Computed values

With r2SCAN meta-GGA, we obtain for monoclinic Ca2ScAsO6 in P2_1/c a static relative permittivity of 19.3. With r²SCAN+rVV10, we obtain for monoclinic TlSr2AsTe4 in Cm a static relative permittivity of 22.8.